Task: estimate the DFT-PBEsol result for WAl12 [Im-3] (r2SCAN structure).
Answer: ballistic conductance per area (across the (001) plane) 0.326 ×10¹⁵ S/m², ballistic conductance per area (across the (110) plane) 0.339 ×10¹⁵ S/m² and ballistic conductance per area (across the (111) plane) 0.334 ×10¹⁵ S/m²

Task: estimate the ωB97X-D3(BJ) result for gaseous Bi(SH)⁺ (doublet, cation of: (sulfanyl)bismuth).
Answer: harmonic wavenumber (mode 1 of 3 in ascending order) 415 cm-1, harmonic wavenumber (mode 2 of 3 in ascending order) 696 cm-1 and harmonic wavenumber (mode 3 of 3 in ascending order) 2704 cm-1

Task: estimate the LAK on r2SCAN geometries result for an O atom (bonded to 1 In, 1 Ga and 2 Zn at 1.87 to 2.38 Å) in a-InGaZnO4 at a low density of 5.24 g/cm³ (defect-free, quenched sample 7) (remark: such values missed their lab check; a learned potential made the glass).
Answer: quadrupole coupling C_Q of ¹⁷O -2.05 MHz

Task: estimate the DD-PBE0 on HSE06 geometries result for calcium on the indium site in c-In2O3 (charge +1, spin 1, on the In site with 6 O at a mean 2.18 Å, about Ci symmetry, nucleus: O with 4 In at 2.14 to 2.32 Å, 2.68 Å from the atom with the most spin, mean of 2 alike) (remark: a lower, rearranged state exists).
Answer: isotropic ¹⁷O hyperfine coupling a -7.48 MHz, axial ¹⁷O hyperfine coupling b (A∥ = a + 2b) -10.7 MHz, quadrupole coupling eQVzz/h of ¹⁷O -1.89 MHz and net spin on the atom (in its Voronoi cell) 0.123 electrons

Q: What does RPBE//rev-vdW-DF2 give for Rh(CH2CHCH2)3* → Rh(CH2CHCH2)2(CH2CHCH)* + H* on Rh(111) already carrying 5.1 × 10¹⁴ O adatoms/cm² (1.57 nm² cell) (remark: the reactant is unbound in this method, so this means little)?
A: The activation barrier from the adsorbed reactant is 1.07 eV.

Task: estimate the DFT-r2SCAN result for an In atom (bonded to 6 O; 2.76 Å from the defect) at interstitial H (charge +1; as a hydroxyl; nearest metals In at 2.8 Å, Ga at 2.9 Å, In at 2.9 Å, In at 3.1 Å and In at 3.1 Å) in amorphous indium gallium oxide with an atomic In:Ga ratio of 3:1 (remark: not checked against measurements; a learned potential made the glass; includes a lasting rearrangement of the glass; without the cell's charged background, about 0.2 eV higher per unit of positive charge; with the core hole its sign may differ).
Answer: initial-state In 1s binding-energy shift (relative to its element's mean in the defect-free film) -0.20 eV and initial-state In 1s binding-energy shift (relative to the same atom without the defect) 0.03 eV

Q: What does ωB97M-V/SMD//B3LYP-D4 give for the intermediate in the aqueous cleavage of the Si-H bond of Si(SiH3)3-H (a cluster model of silicon) by water (helped by HF) (3 further explicit waters, etchant at 1 mol/L, associative path; at this point: adduct)?
A: The Si-H Wiberg bond order (bond to the leaving group) is 0.53, the intrinsic atomic orbital charge on the central Si is 0.31 e, the intrinsic atomic orbital charge on the leaving H is -0.30 e and the Si-O Wiberg bond order (new bond) is 0.40.

Q: What does transition-state theory on r2SCAN+rVV10 give for the reaction N-H* + Ru(tmm)(CO)3 → N-Ru(CO)3(tmm·H)* (Ru(tmm)(CO)3 = tricarbonyl(trimethylenemethane)ruthenium) at a full inhibitor layer of benzenethiol (bound by PhSH + NH2* → C6H5S* + NH3; 3.4 per nm²) on amorphous Si3N4 surface with 4.3 NH2 nm⁻² and 4.3 NH nm⁻² (1.16 nm² cell, gas at 10 Pa) (remark: not checked against measurements; from a constrained structure, not a true saddle; its edge-sharing tetrahedra may be unusually reactive; one patch of a glass that a learned potential made; the slab has a lower form; with estimated vibrations)?
A: The log10 of the prefactor of the reaction from the adsorbed state in s⁻¹ (250 °C) is 13.2 and the log10 of the rate constant of the reaction from the adsorbed state in s⁻¹ (250 °C) is -24.6.

Task: estimate the DFT-HSE06 result for a boron interstitial defect in zinc-blende SiGe (an ordered alloy, in its lowest form at each charge) (remark: not checked against measurements).
Answer: change in formation energy at a hydrostatic volume change of -1.5% (charge +1, Fermi level at the valence band top) -2 meV, change in formation energy at a hydrostatic volume change of +1.5% (charge +1, Fermi level at the valence band top) 1 meV, change in formation energy at -2% biaxial strain in the (001) plane in the most favourable orientation (charge +1, Fermi level at the valence band top) 88 meV, change in formation energy at +2% biaxial strain in the (001) plane in the most favourable orientation (charge +1, Fermi level at the valence band top) 167 meV, change in formation energy at -1% strain under uniaxial stress along [110] in the most favourable orientation (charge +1, Fermi level at the valence band top) 60 meV and change in formation energy at +1% strain under uniaxial stress along [110] in the most favourable orientation (charge +1, Fermi level at the valence band top) 32 meV

Q: What does transition-state theory on HSE06-D3(BJ)//r2SCAN+rVV10 give for the reaction [C6H4N3]* + RuO4 → [C6H4N3]O2RuO2* at a full inhibitor layer of benzotriazole (bound by benzotriazole + OH* → C6H4N3* + H2O; 2.1 per nm²), less one molecule per cell, on a-SiO2 (4.1 OH/nm²) (1.45 nm² cell, gas at 10 Pa) (remark: not checked against measurements; a higher saddle may lie on the way; an unconfirmed saddle; one patch of a glass that a learned potential made; the reference layer relaxed to a lower form; the slab has a lower form; with estimated vibrations)?
A: The Arrhenius activation energy of the reaction from the adsorbed state (250 °C) is 0.71 eV, the log10 of the rate constant of the reaction from the adsorbed state in s⁻¹ (250 °C) is 5.2, the log10 of the reverse rate constant in s⁻¹ (250 °C) is -5.2 and the log10 of the forward rate per site in s⁻¹, ignoring the reverse reaction (250 °C) is -1.9.

Task: estimate the B2GP-PLYP-D3(BJ)//ωB97X-D3(BJ) result for the gas-phase dissociative electron attachment e⁻ + V(SiH3)3 → V(SiH3)2⁻ + SiH3 (remark: not checked against measurements; spin-contaminated).
Answer: thermochemical threshold energy at 0 K -0.35 eV

Q: What does B2GP-PLYP-D3(BJ)//ωB97X-D3(BJ) give for gaseous GaCl2(OPh) (name: dichloro(phenoxo)gallium) (remark: not checked against measurements)?
A: The vertical ionization energy is 8.73 eV, the adiabatic ionization energy is 8.28 eV, the vertical electron affinity is 0.34 eV, the adiabatic electron affinity is 1.85 eV and the anion vertical detachment energy is 3.42 eV.

Task: estimate the r2SCAN+rVV10//rev-vdW-DF2 result for CoCl* → Co* + Cl* on Si-terminated CoSi2(111) (remark: this method puts whole depositions too far uphill).
Answer: reaction energy (each species adsorbed separately) -0.33 eV

Task: estimate the DFT-r2SCAN result for B-doped wurtzite Al0.67Sc0.33N with B on 4.17% of cation sites (stress-free, one quasi-random Al30Sc16B2N48 cell, single domain) (remark: not checked against measurements).
Answer: elastic constant C11 300 GPa, elastic constant C12 145 GPa, elastic constant C13 130 GPa, elastic constant C33 208 GPa and elastic constant C44 104 GPa

Task: estimate the ωB97M-V/SMD//B3LYP-D4 with no outer waters result for the aqueous species Pt(C3H4N2)(H2O)3²⁺ (square planar, singlet, ligand bound by 1 ring N, protonated at ring N; ligand, in any protonation state: imidazole).
Answer: Wiberg bond order from Pt to the ligand's ring N 0.53, lowest Wiberg bond order from Pt to water 0.30 and highest Wiberg bond order from Pt to water 0.37

Task: estimate the RPBE ΔSCF on r2SCAN+rVV10 geometries result for a C atom (in C9H24HfN3; bonded to 2 H, N and C; one of 3 alike) of the adsorbed product of the step Hf(NEtMe)4 → Hf(NEtMe)3* + NEtMe* on bare TiN(100) (coverage 0.86 per nm²) (remark: not checked against measurements; the product may have lower forms; the hole is probably overscreened in this small cell).
Answer: core-level C 1s binding-energy shift (relative to C bonded to 2 H, N and C in gaseous Hf(NEtMe)4, after adding the adsorbate-free surface's work function) -1.48 eV